Simulation summary

Al2PSb (space group P-4m2), +1.5% uniaxial strain along [001] by PBE+D3 (remark: doubtful) => effective mass of electrons 0.27 m₀
SrCAs2 (space group R-3m) by GLLB-SC (remark: doubtful) => effective mass of electrons 0.96 m₀
CaC2 (space group I4/mmm), at 10 GPa by DFT-PBEsol => effective mass of electrons 0.38 m₀
monoclinic BaSrMg4Sb4 (space group C2/m, No. 12) by DFT-r2SCAN (remark: doubtful) => effective mass of electrons 0.33 m₀
tetragonal In2AlP3 (space group I-4m2, No. 119) by DFT (LDA) => effective mass of electrons 0.10 m₀
tetragonal GaAl2P3 (space group I-4m2, No. 119), [001] axis strained by +1.6%, remaining dimensions unchanged by DFT-PBEsol => effective mass of electrons 0.34 m₀
cubic K3Bi by WC => effective mass of electrons 0.05 m₀
rhombohedral Cd2TiSnO6 (space group R3, No. 146) by DFT-PBEsol => effective mass of electrons 0.32 m₀
Ruddlesden-Popper Sr2TiO4, (001) in-plane biaxial strain of -3% by DFT-PBEsol (remark: doubtful) => effective mass of electrons 0.54 m₀
zinc-blende AlP (space group F-43m, No. 216) by DFT-r2SCAN => effective mass of electrons 0.32 m₀
tetragonal MgCd2Se3 (space group I-4m2, No. 119) by DFT-r2SCAN => effective mass of electrons 0.14 m₀
tetragonal GaBP2 (space group P-4m2, No. 115) by PBE+D3(BJ) => effective mass of electrons 0.25 m₀